At the spin-polarized r²SCAN+rVV10 on geometries relaxed without spin level, a short-circuited TiN(111)/Hf₀.₅Zr₀.₅O₂(001)/TiN(111) capacitor with a polar Pca2_1 film and Ti-terminated electrodes (8 cation planes thick, ordered alloy, rock-salt TiN strained to fit the film, single domain, polarization counted from cubic fluorite, with Si in place of all the outermost cations at its top interface, polarized away from the top interface) (remark: the same calculation in HSE06 missed its lab check; an interface reacted; the film became distorted at an interface) shows a Φ_n (P pointing away from the interface) of 1.53 eV, an electron barrier height for polarization directed toward the interface of 0.33 eV, a Schottky barrier for holes Φ_Bp (P away from the contact) of 3.08 eV and a hole Schottky barrier height with polarization pointing toward the interface of 4.28 eV.
At the HSE06 band edges on the r²SCAN+rVV10 line-up level, the Ru/o-Hf₀.₅Zr₀.₅O₂/Ru stack in short circuit ((111)-oriented Pca2_1 film, (0001)-oriented metal) (6 cation planes thick, ordered alloy, hcp Ru strained to fit the film, abrupt single-domain model, polarization counted from cubic fluorite, with Ge in place of all the outermost cations at its top interface, polarized away from the top interface) (remark: this method missed its lab check) shows a Φ_n (P pointing away from the interface) of 2.92 eV, an electron barrier height for polarization directed toward the interface of 2.47 eV, a Schottky barrier for holes Φ_Bp (P away from the contact) of 2.73 eV and a hole Schottky barrier height with polarization pointing toward the interface of 3.18 eV.
At the r²SCAN+rVV10 level, a Pca2_1 Hf₀.₅Zr₀.₅O₂(111) ferroelectric capacitor with Ir(111) electrodes under short-circuit boundary conditions (6 cation planes thick, ordered alloy, fcc Ir strained to fit the film, abrupt single-domain model, polarization counted from cubic fluorite, with 1/2 O removed and 1/2 N added for each outermost cation at its top interface, polarized toward the top interface) (remark: the same calculation in HSE06 missed its lab check) shows a Φ_n (P pointing away from the interface) of 2.09 eV, an electron barrier height for polarization directed toward the interface of 1.74 eV, a Schottky barrier for holes Φ_Bp (P away from the contact) of 2.49 eV and a hole Schottky barrier height with polarization pointing toward the interface of 2.84 eV.
According to LDA on r²SCAN+rVV10 geometries, a wurtzite ZnO(0001) thin film sandwiched between MoSi₂(110) electrodes under short-circuit conditions (8 cation planes thick, tetragonal MoSi2 strained to fit the film, abrupt single-domain model) (remark: the same calculation in HSE06 missed its lab check; the electrode is strained by up to 5.6%; carriers spilled into the film in r2SCAN+rVV10, so barriers and fields reflect a pinned band edge, not the interface) has a Φ_n (P pointing away from the interface) of -0.79 eV, an electron barrier height for polarization directed toward the interface of -0.11 eV, a Schottky barrier for holes Φ_Bp (P away from the contact) of 1.55 eV and a hole Schottky barrier height with polarization pointing toward the interface of 0.86 eV.
At the RPBE on r²SCAN+rVV10 geometries level, a Pca2_1 Hf₀.₅Zr₀.₅O₂(111) ferroelectric capacitor with Pt(111) electrodes under short-circuit boundary conditions (6 cation planes thick, ordered alloy, fcc Pt strained to fit the film, abrupt single-domain model, polarization counted from cubic fluorite, with Ta in place of all the outermost cations and 1/2 O added for each outermost cation at its top interface, polarized away from the top interface) (remark: the same calculation in HSE06 missed its lab check; an electrode reconstructed) shows a Φ_n (P pointing away from the interface) of 1.60 eV, an electron barrier height for polarization directed toward the interface of 2.11 eV, a Schottky barrier for holes Φ_Bp (P away from the contact) of 2.50 eV and a hole Schottky barrier height with polarization pointing toward the interface of 1.98 eV.
At the r²SCAN+rVV10 level, a shorted capacitor of polar (Pca21) ZrO2 (001) between Mo(110) electrodes (8 cation planes thick, bcc Mo strained to fit the film, abrupt single-domain model, polarization counted from cubic fluorite, with 1/2 O removed and 1/2 N added for each outermost cation at its top interface, polarized toward the top interface) (remark: the same calculation in HSE06 missed its lab check) shows a Φ_n (P pointing away from the interface) of 1.34 eV, an electron barrier height for polarization directed toward the interface of 0.61 eV, a Schottky barrier for holes Φ_Bp (P away from the contact) of 3.10 eV and a hole Schottky barrier height with polarization pointing toward the interface of 3.83 eV.
At the PBEsol on r²SCAN+rVV10 geometries level, a short-circuited RuO₂(100)/Hf₀.₅Zr₀.₅O₂(001)/RuO₂(100) capacitor with a polar Pca2_1 film and O-terminated electrodes (8 cation planes thick, ordered alloy, rutile RuO2 strained to fit the film, abrupt single-domain model, polarization counted from cubic fluorite, with 1/2 O removed and 1/2 F added for each outermost cation at its top interface, polarized away from the top interface) (remark: the same calculation in HSE06 missed its lab check; sensitive to spin) shows a Φ_n (P pointing away from the interface) of 2.69 eV, an electron barrier height for polarization directed toward the interface of 1.66 eV, a Schottky barrier for holes Φ_Bp (P away from the contact) of 1.33 eV and a hole Schottky barrier height with polarization pointing toward the interface of 2.36 eV.
According to LDA on r²SCAN+rVV10 geometries, a shorted capacitor of polar (Pca21) HfO2 (001) between Zr-ended ZrB2(0001) electrodes (8 cation planes thick, AlB2-type ZrB2 strained to fit the film, abrupt single-domain model, polarization counted from cubic fluorite) (remark: the same calculation in HSE06 missed its lab check) has a Φ_n (P pointing away from the interface) of 0.90 eV, an electron barrier height for polarization directed toward the interface of 0.36 eV, a Schottky barrier for holes Φ_Bp (P away from the contact) of 3.37 eV and a hole Schottky barrier height with polarization pointing toward the interface of 3.91 eV.
According to RPBE on r²SCAN+rVV10 geometries, a Pca2_1 ZrO₂(111) ferroelectric capacitor with Ag(111) electrodes under short-circuit boundary conditions (6 cation planes thick, fcc Ag strained to fit the film, abrupt single-domain model, polarization counted from cubic fluorite) (remark: the same calculation in HSE06 missed its lab check; the electrode is strained by up to 6.2%) has a Φ_n (P pointing away from the interface) of 1.46 eV, an electron barrier height for polarization directed toward the interface of 1.01 eV, a Schottky barrier for holes Φ_Bp (P away from the contact) of 2.48 eV and a hole Schottky barrier height with polarization pointing toward the interface of 2.94 eV.
According to TASK on r²SCAN+rVV10 geometries, a zero-bias junction of w-AlN(0001) with Ti-terminated TiN(111) on both sides (8 cation planes thick, rock-salt TiN strained to fit the film, abrupt single-domain model, with 1/3 N added for each outermost cation at its top interface, polarized away from the top interface) (remark: the same calculation in HSE06 missed its lab check) has a Φ_n (P pointing away from the interface) of 3.71 eV, an electron barrier height for polarization directed toward the interface of 3.28 eV, a Schottky barrier for holes Φ_Bp (P away from the contact) of 2.28 eV and a hole Schottky barrier height with polarization pointing toward the interface of 2.72 eV.
At the r²SCAN+rVV10 level, the W/o-Hf₀.₅Zr₀.₅O₂/W stack in short circuit ((001)-oriented Pca2_1 film, (110)-oriented metal) (8 cation planes thick, ordered alloy, bcc W strained to fit the film, abrupt single-domain model, polarization counted from cubic fluorite, with Mg in place of all the outermost cations and 1 O removed for each outermost cation at its top interface, polarized away from the top interface) (remark: the same calculation in HSE06 missed its lab check; the film became distorted at an interface) shows a Φ_n (P pointing away from the interface) of 2.69 eV, an electron barrier height for polarization directed toward the interface of 1.95 eV, a Schottky barrier for holes Φ_Bp (P away from the contact) of 1.94 eV and a hole Schottky barrier height with polarization pointing toward the interface of 2.69 eV.
According to spin-polarized r²SCAN+rVV10 on geometries relaxed without spin, a shorted capacitor of polar (Pca21) Hf0.5Zr0.5O2 (001) on Ti-ended TiN(111) and under Ta(110) (8 cation planes thick, ordered alloy, rock-salt TiN and bcc Ta strained to fit the film, abrupt single-domain model, polarization counted from cubic fluorite, polarized away from the top interface) (remark: the same calculation in HSE06 missed its lab check; the film became distorted at an interface) has a Φ_n (P pointing away from the interface) of 1.04 eV, an electron barrier height for polarization directed toward the interface of 0.38 eV, a Schottky barrier for holes Φ_Bp (P away from the contact) of 3.53 eV and a hole Schottky barrier height with polarization pointing toward the interface of 4.19 eV.
At the r²SCAN+rVV10 level, a short-circuited TiB₂(0001)/ZrO₂(001)/TiB₂(0001) capacitor with a polar Pca2_1 film and B-terminated electrodes (8 cation planes thick, AlB2-type TiB2 strained to fit the film, abrupt single-domain model, polarization counted from cubic fluorite) (remark: the same calculation in HSE06 missed its lab check) shows a Φ_n (P pointing away from the interface) of 1.56 eV, an electron barrier height for polarization directed toward the interface of 2.23 eV, a Schottky barrier for holes Φ_Bp (P away from the contact) of 2.89 eV and a hole Schottky barrier height with polarization pointing toward the interface of 2.23 eV.
At the PBEsol on r²SCAN+rVV10 geometries level, a shorted capacitor of polar (Pca21) Hf0.5Zr0.5O2 (001) between Mo(110) electrodes (8 cation planes thick, ordered alloy, bcc Mo strained to fit the film, abrupt single-domain model, polarization counted from cubic fluorite, with Mo in place of all the outermost cations and 1 O added for each outermost cation at its top interface, polarized toward the top interface) (remark: the same calculation in HSE06 missed its lab check) shows a Φ_n (P pointing away from the interface) of 1.39 eV, an electron barrier height for polarization directed toward the interface of 2.00 eV, a Schottky barrier for holes Φ_Bp (P away from the contact) of 2.67 eV and a hole Schottky barrier height with polarization pointing toward the interface of 2.05 eV.
At the spin-polarized r²SCAN+rVV10 on geometries relaxed without spin level, tetragonal P4mm PbTiO₃ (001) grown on a SrO-terminated SrRuO₃(001) bottom electrode and capped with an Au(001) top electrode, in short circuit (17 cation planes thick, ending in TiO2, cubic perovskite SrRuO3 and fcc Au strained to fit the film, abrupt single-domain model, polarized away from the top interface) (remark: the same calculation in HSE06 missed its lab check; the top electrode is strained by up to 5.7%; sensitive to the k-mesh; carriers spilled into the film in r2SCAN+rVV10, so barriers and fields reflect a pinned band edge, not the interface) shows a Φ_n (P pointing away from the interface) of 0.92 eV, an electron barrier height for polarization directed toward the interface of -0.34 eV, a Schottky barrier for holes Φ_Bp (P away from the contact) of 1.04 eV and a hole Schottky barrier height with polarization pointing toward the interface of 2.30 eV.
According to PBEsol with a finer k-mesh on r²SCAN+rVV10 geometries, a zero-bias junction of w-Al₀.₆₇Sc₀.₃₃N(0001) with Ti-terminated TiN(111) on both sides (8 cation planes thick, ordered alloy with zigzag chains of the rarer cation, rock-salt TiN strained to fit the film, abrupt single-domain model, with Ru in place of the metal of the electrode's first plane at its top interface, polarized toward the top interface) (remark: the same calculation in HSE06 missed its lab check; the electrode is strained by up to 5.6%) has a Φ_n (P pointing away from the interface) of 0.47 eV, an electron barrier height for polarization directed toward the interface of 1.48 eV, a Schottky barrier for holes Φ_Bp (P away from the contact) of 2.39 eV and a hole Schottky barrier height with polarization pointing toward the interface of 1.38 eV.